[r2SCAN on HSE06 geometries] monoclinic ZrO2, substitutional Y impurity at the Zr site complexed with a substitutional C impurity at the O site, charge 0, spin 1/2, on the O site with 3 Zr at a mean 2.09 Å, about C1 symmetry, nucleus: O with 3 Zr at 2.07 to 2.10 Å, 2.77 Å from the atom with the most spin: ¹⁷O NQCC = -0.72 MHz, spin-up minus spin-down electron count in the atom's Voronoi cell = 0.029 electrons